Calculated properties

BiMn7O12 (Cm) was studied in r2SCAN+U, where its Bader partial charge averaged over Bi sites equals 1.97 e, its Bader partial charge averaged over Mn sites equals 1.82 e and its Bader partial charge averaged over O sites equals -1.22 e.